First-principles data

| crystal | symmetry | system | functional | remark | result |
|---|---|---|---|---|---|
| fourth transition state in the aqueous cleavage of the Si-O bond of Si(OH)F2-OSiH3 (a cluster model of SiO2) by water | - | 3 further explicit waters, in pure water, associative path; at this point: Si-O breaks | B3LYP-D4/C-PCM | - | Si–O_LG distance (LG: leaving group) 2.240 Å; magnitude of the imaginary frequency ν‡ 145 cm-1 |
| hydrolytic Si–F bond cleavage by aqueous acid (H3O⁺) in the Si(SiH3)3–F cluster model of halogen-etched Si | - | no further explicit waters, etchant at 1 mol/L, direct path with no adduct | ωB97M-V/C-PCM//B3LYP-D4 | this method missed its lab check; with so few waters the separated reactants lie too high, so the etchant seems too reactive | Gibbs free energy barrier at 25 °C (largest rise from the reactants or any preceding minimum) 162.6 kJ/mol; log10 of the Eyring rate constant per bond (s⁻¹) at 25 °C and 1 M etchant -15.7 |
| In2O3 (amorphous) | - | O atom (bonded to 4 In; 3.56 Å from the defect) at interstitial H (charge -1; as H on metal; nearest metals In at 1.8 Å, In at 2.0 Å, In at 2.8 Å, In at 3.2 Å and In at 3.3 Å) | r2SCAN | not checked against measurements; a learned potential made the glass; usually not the lowest form at this charge; without the cell's charged background, about 0.2 eV higher per unit of positive charge; with the core hole its sign may differ | O 1s BE shift (initial state only) vs. mean O BE of the defect-free film 0.28 eV; initial-state chemical shift of the O 1s XPS binding energy from the same atom's defect-free value -0.07 eV |
| amorphous In-Ga-Zn oxide (In:Ga:Zn = 2:2:1) | - | O atom (bonded to 1 Ga and 2 Zn; 1.62 Å from the defect) at interstitial H (charge -1; as a hydroxyl; nearest metals Ga at 2.4 Å, Zn at 2.6 Å, Zn at 2.6 Å, In at 2.8 Å and Ga at 2.9 Å) | r2SCAN | such values missed their lab check; a learned potential made the glass; it may ionize in a larger cell; metals trap two of the electrons, and in HSE06 such forms are almost never as stable as charge +1 | ¹⁷O QCC (C_Q) -3.66 MHz; quadrupolar asymmetry 0.50 |
| reaction Ru(EtCp)(dmpd)* → Ru(cyclo[C(CH2CH3)CCHCHCH])(dmpd)* + H* on Ru(10-15) | - | dmpd: 2,4-dimethylpentadienyl | rev-vdW-DF2 | this method missed its lab check; the barrier may be far too high, as the path may not begin at the reactant's lowest pose | activation energy from the adsorbed reactant 1.01 eV; apparent activation energy relative to the gas-phase reactant -3.11 eV |
| clean RuAl(110) slab | - | C atom (bonded to H and 2 C, and to 2 Ru of the surface; one of 2 alike) of intact adsorbed CoCp2, areal coverage of 1.00 per square nanometer | r2SCAN on r2SCAN+rVV10 geometries | partly dissociated, with a bond stretched by over 18%; at best metastable, as a reacted form is lower | ground-state QTAIM charge of C -0.27 e; q_Bader(C) with the core hole (hole charge included) -1.11 e; screening electrons gained by the adsorbate with the core hole (Bader count, which overstates charge transfer) 0.92 |
| S incorporated on the Ti sublattice where C54-type TiSi2(001) coherently joins O-terminated low-quartz SiO2(0001) | - | substituting on the most open Ti site, one solute atom per 0.59 nm², matched at 1:1 surface cells, rotated by 0.1°, SiO2 strained by -2.9% and -3.4%, with a the shortest axis and c the longest | r2SCAN | not checked against measurements; an idealized interface, with no sites tried inside the SiO2; a lower, rearranged form isn't counted; the solute relaxes over 1 Å off that site | energy of the segregated solute minus that of the solute on a substitutional site in bulk TiSi2 -2.64 eV |
| InGaZnO4 (amorphous) | - | In atom (neighbours O at 2.07, 2.12, 2.19, 2.23 and 2.35 Å; H at 1.91 Å; nearest metal Zn at 2.96 Å; 1.91 Å from the defect) at interstitial H (charge 0; as H on metal; nearest metals Zn at 1.7 Å, In at 1.9 Å, Ga at 2.8 Å, Zn at 2.8 Å and In at 2.9 Å) | r2SCAN | a learned potential made the glass; the structure isn't a minimum in HSE06; this form is never the stable one in HSE06 | s-projected atomic spin population (PAW sphere) -0.003 electrons; np↑ − np↓ within the atomic PAW sphere 0.004 electrons; nd↑ − nd↓ in the atom's PAW sphere 0.023 electrons |
| an isolated pair of neutral K and Pd atoms | - | lowest electronic state found, relative to the separate atoms | scalar-relativistic CCSD(T) | not checked against measurements | interaction potential at an internuclear distance of 2.2 Å -0.572 eV |
| m-hafnia | - | oxygen self-interstitial (O(i)), overall spin moment 1 μB when the defect charge is +1, 0 μB when it is 0 | HISS | such values missed their lab check | vertical PL energy, conduction band electron captured by the defect at q = +1 3.30 eV |
| ScAl intermetallic | Pm-3m | bound F–vacancy pair, with the vacancy on the Al site, | r2SCAN+rVV10 on rescaled r2SCAN geometries | not checked against measurements | log10 of the vacancy concentration per host atom required to trap 50% of the F at 100 °C -18.8; log10 of the vacancy concentration per host atom required to trap 50% of the F at 400 °C -10.5; log10 of the vacancy concentration per host atom required to trap 50% of the F at 800 °C -6.7 |
| copper at the Σ5 (210)[001] symmetric tilt grain boundary in bcc molybdenum | - | one solute per 0.89 nm² of GB, occupying the Mo site that is most compressed | r2SCAN | this method missed its lab check | energy change on moving the solute from a substitutional site in bulk Mo to the segregation site -0.67 eV |
| a-In-Zn-O (cation ratio In:Zn = 1:5) | - | metal with a share of the trapped electrons at an O vacancy (charge 0) | HSE06 ΔSCF on r2SCAN geometries | not checked against measurements; a learned potential made the glass; some sites may ionize in a larger cell | In 3d binding energy minus its mean value in the defect-free film (averaged over 5 In sites) -0.25 eV; In 3d binding energy minus its mean value in the defect-free film (minimum over 5 In sites) -0.58 eV; ΔBE(In 3d) relative to the In mean in the defect-free film (max of 5 In sites) 0.11 eV; In 3d ΔBE spread (1σ over the 5 selected sites that are In) 0.28 eV; Zn 2p binding energy minus its mean value in the defect-free film (averaged over 9 Zn sites) -0.11 eV; Zn 2p binding energy minus its mean value in the defect-free film (minimum over 9 Zn sites) -0.65 eV |
| asymmetric 60° grain boundary (0 -1 3)/(3 -2 3) in D023 Al3Zr | - | - | RPBE | not checked against measurements | γGB 0.98 J/m² |
| the reaction Cu(hfac)2* → Cu(hfac)* + hfac* on Al-terminated θ-CuAl2(001) precovered with 3.8 CH3 per nm² | - | 1.83 nm² cell, hfac: hexafluoroacetylacetonate | harmonic transition-state theory on r2SCAN+rVV10//rev-vdW-DF2 | the same calculation in rev-vdW-DF2 missed its lab check on clean surfaces' barriers; the surface itself rearranges; it may split as it lands; the saddle has no imaginary mode on a rigid slab; the search may have missed a lower arrangement of the layer; may be too fast, as any rise to the separated fragments isn't counted | log₁₀ of the forward rate constant kf (s⁻¹) at 200 °C 10.4; log₁₀ of the forward rate constant kf (s⁻¹) at 300 °C 10.8; log₁₀ of the forward rate constant kf (s⁻¹) at 400 °C 11.0 |
| a 6-atom Zn cluster on monolayer WSe2 | - | lowest form found, unreacted with the surface | HSE06+D3(BJ)//r2SCAN+rVV10 | the same calculation in r2SCAN+rVV10 missed its lab check; a larger cell may hold a lower, longer shape | binding energy per atom relative to isolated adatoms (positive = bound) 0.16 eV; average energy per atom needed to remove all atoms of the cluster from the surface to vacuum as free atoms 0.59 eV; energy required to break up into separate 4- and 2-atom clusters on the surface 0.87 eV |
| ZrF4(100) in the β phase | - | reaction ZrH4* → Zr vacancy + ZrH4(g) at a top Zr atom (originally bonded to 6 F), surface area of 1.54 nm² per cell | rev-vdW-DF2//r2SCAN+rVV10 | not checked against measurements | etch product desorption energy 3.48 eV |
| CH3NH* → CH2NH* + H* on Al/Sc-terminated Al3Sc(111) | - | - | rev-vdW-DF2 | - | C-H bond length in the transition state (breaking bond) 1.80 Å; magnitude of the imaginary vibrational wavenumber at the saddle point, slab kept rigid 694 cm-1; Bader charge on the adsorbate in the transition state (net) -1.32 e; zero-point energy correction to the forward activation energy -0.19 eV |
| half-Heusler MgPdSb | - | - | r2SCAN + Boltzmann transport | this method missed its lab check | ρph(295 K) 10.3 uOhm cm; ρph(373 K) 13.1 uOhm cm; ρph(673 K) 24.0 uOhm cm |
| SiMe3(NMe2) adsorbed on Co(0001), with a full layer of H in fcc hollows | - | molecular adsorbate, areal density 1.19 nm⁻² | r2SCAN+rVV10 | - | deformation energy of the substrate 0.00 eV; adsorbate preparation energy 0.01 eV; interaction energy of the strained adsorbate and surface in the distortion/interaction analysis -0.63 eV; adsorption energy contribution from nonlocal vdW correlation -0.49 eV |
| amorphous In-Zn oxide (In:Zn = 1:3) | - | O atom (bonded to 2 In and 2 Zn; 2.80 Å from the defect) at an O vacancy holding one H (charge -1; as H on metal; the missing O was bonded to 1 In and 3 Zn; nearest metals Zn at 1.5 Å, Zn at 2.0 Å, Zn at 2.1 Å, In at 2.1 Å and In at 3.5 Å) | LAK on r2SCAN geometries | such values missed their lab check; a learned potential made the glass; it may ionize in a larger cell; metals trap two of the electrons, and in HSE06 such forms are almost never as stable as charge +1 | ¹⁷O QCC (C_Q) 3.79 MHz |
| gas-phase reaction IrF5 + SiH4 → IrHF4 + SiH3F | - | - | r2SCAN-D4//PBE0-D3(BJ) | not checked against measurements; spin-orbit coupling is treated only roughly; a ground state's spin is unsure | ΔrH(298 K) -255.7 kJ/mol |
| α-cristobalite SiO2(101) with 4.9 single silanols per nm² | - | surface O atom (bonded to Si, and to Hf of the adsorbate; 0.3 Å below the adsorbate-free surface's top heavy atom) beside the adsorbed product of the step O-H* + HfCl4 → O-HfCl3* + HCl, coverage 0.61 per nm² | r2SCAN+rVV10 | the product may have lower forms | O–Si bond length 1.62 Å; O(surface)-Hf(adsorbate) bond distance 1.92 Å |
| gaseous MoF5Cl | - | name: chloropentafluoromolybdenum | ωB97M-V//ωB97X-D3(BJ) | - | Mo 4d weight in the excess-electron MO of the relaxed anion 61 %; F 2p weight in the excess-electron MO of the relaxed anion 23 %; Cl 3p weight in the excess-electron MO of the relaxed anion 10 %; proportion of the additional electron's orbital in the relaxed negative ion not described by the free atoms' occupied shells 6 %; root-mean-square (RMS) radius of the orbital occupied by the extra electron in the geometry-optimized anion 1.4 Å |